ThGa (Pnma)
functional: r²SCAN
⟨q_Bader⟩(Th): 1.23 e
⟨q_Bader⟩(Ga): -1.23 e

LaYAl (I4mm)
functional: r²SCAN
⟨q_Bader⟩(La): 0.61 e
⟨q_Bader⟩(Y): 0.84 e
⟨q_Bader⟩(Al): -1.45 e

Ge6 In1 Se8 (R-3, rhombohedral)
functional: r²SCAN+rVV10
⟨q_Bader⟩(In): 1.22 e
⟨q_Bader⟩(Ge): 0.65 e
⟨q_Bader⟩(Se): -0.64 e

Ge1 Hf1 Ru1 (P-62m, hexagonal)
functional: r²SCAN
⟨q_Bader⟩(Hf): 1.69 e
⟨q_Bader⟩(Ru): -0.84 e
⟨q_Bader⟩(Ge): -0.85 e

Zn2V3O8 (C2/m)
functional: r²SCAN+U
⟨q_Bader⟩(Zn): 1.41 e
⟨q_Bader⟩(V): 2.19 e
⟨q_Bader⟩(O): -1.17 e

Ba1 Mg1 P1 Sb1 Sr1 (Cmc2₁, orthorhombic)
functional: r²SCAN+rVV10
⟨q_Bader⟩(Ba): 1.33 e
⟨q_Bader⟩(Sr): 1.38 e
⟨q_Bader⟩(Mg): 1.53 e
⟨q_Bader⟩(Sb): -2.09 e
⟨q_Bader⟩(P): -2.15 e

Co1 Ga3 Y8 (P6₃mc, hexagonal)
functional: r²SCAN
⟨q_Bader⟩(Y): 1.29 e
⟨q_Bader⟩(Co): -3.05 e
⟨q_Bader⟩(Ga): -2.42 e

Ce1 K1 Se4 (P4/nbm, tetragonal)
functional: r²SCAN+rVV10
⟨q_Bader⟩(K): 0.81 e
⟨q_Bader⟩(Ce): 1.78 e
⟨q_Bader⟩(Se): -0.65 e

Ir1 N1 Ti3 (Cmcm, orthorhombic)
functional: r²SCAN
⟨q_Bader⟩(Ti): 1.40 e
⟨q_Bader⟩(Ir): -2.33 e
⟨q_Bader⟩(N): -1.88 e

Fe9 Sc1 Ta2 (R-3m, rhombohedral)
functional: r²SCAN
⟨q_Bader⟩(Sc): 1.60 e
⟨q_Bader⟩(Ta): 0.90 e
⟨q_Bader⟩(Fe): -0.38 e

Sr2 Zn3 (Cmce, orthorhombic)
functional: r²SCAN
⟨q_Bader⟩(Sr): 1.24 e
⟨q_Bader⟩(Zn): -0.83 e

Cu1 Hf1 K1 S1 Te2 (Cmcm, orthorhombic)
functional: r²SCAN+rVV10
⟨q_Bader⟩(K): 0.80 e
⟨q_Bader⟩(Cu): 0.31 e
⟨q_Bader⟩(Hf): 1.97 e
⟨q_Bader⟩(Te): -0.95 e
⟨q_Bader⟩(S): -1.18 e

Ba4 Ni1 Rh1 Zn2 (P-6m2, hexagonal)
functional: r²SCAN+rVV10
⟨q_Bader⟩(Ba): 0.76 e
⟨q_Bader⟩(Ni): -0.94 e
⟨q_Bader⟩(Rh): -1.32 e
⟨q_Bader⟩(Zn): -0.40 e

ordered Sr₀.₅Ca₀.₅In₀.₅Ga₀.₅ (F-43m, cubic)
functional: r²SCAN
⟨q_Bader⟩(Sr): 1.25 e
⟨q_Bader⟩(Ca): 1.32 e
⟨q_Bader⟩(In): -1.33 e
⟨q_Bader⟩(Ga): -1.25 e

P3 Y1 Zr2 (Immm, orthorhombic)
functional: r²SCAN
⟨q_Bader⟩(Y): 1.75 e
⟨q_Bader⟩(Zr): 1.79 e
⟨q_Bader⟩(P): -1.78 e

Au1 Ba1 Te3 Y1 (P2₁/m, monoclinic)
functional: r²SCAN+rVV10
⟨q_Bader⟩(Ba): 1.40 e
⟨q_Bader⟩(Y): 1.86 e
⟨q_Bader⟩(Au): -0.31 e
⟨q_Bader⟩(Te): -0.99 e

MnTeO4 (P2/c)
functional: r²SCAN+U
⟨q_Bader⟩(Mn): 1.63 e
⟨q_Bader⟩(Te): 3.36 e
⟨q_Bader⟩(O): -1.25 e

Co1 Pt1 V6 (Pm-3, cubic)
functional: r²SCAN
⟨q_Bader⟩(V): 0.64 e
⟨q_Bader⟩(Co): -1.47 e
⟨q_Bader⟩(Pt): -2.35 e

La2Ni4Ga3Sn (P-4m2)
functional: r²SCAN
⟨q_Bader⟩(La): 1.53 e
⟨q_Bader⟩(Ni): -0.62 e
⟨q_Bader⟩(Ga): -0.15 e
⟨q_Bader⟩(Sn): -0.12 e

Ba1 Bi1 Pd1 Sn1 (Cmcm, orthorhombic)
functional: r²SCAN+rVV10
⟨q_Bader⟩(Ba): 1.26 e
⟨q_Bader⟩(Pd): -0.86 e
⟨q_Bader⟩(Sn): 0.17 e
⟨q_Bader⟩(Bi): -0.58 e

VCrP4 (Cm)
functional: r²SCAN
⟨q_Bader⟩(V): 1.20 e
⟨q_Bader⟩(Cr): 0.91 e
⟨q_Bader⟩(P): -0.53 e

Ce1 Cu2 Lu1 O2 Te2 (P4mm, tetragonal)
functional: r²SCAN
⟨q_Bader⟩(Ce): 1.96 e
⟨q_Bader⟩(Lu): 2.12 e
⟨q_Bader⟩(Cu): 0.24 e
⟨q_Bader⟩(O): -1.38 e
⟨q_Bader⟩(Te): -0.89 e

B2 Mg1 O6 Ra2 (R-3m, rhombohedral)
functional: r²SCAN
⟨q_Bader⟩(Ra): 1.63 e
⟨q_Bader⟩(Mg): 1.78 e
⟨q_Bader⟩(B): 2.38 e
⟨q_Bader⟩(O): -1.64 e

Mo2 Nb2 Ta3 (R-3m, rhombohedral)
functional: r²SCAN
⟨q_Bader⟩(Ta): 0.10 e
⟨q_Bader⟩(Nb): 0.48 e
⟨q_Bader⟩(Mo): -0.64 e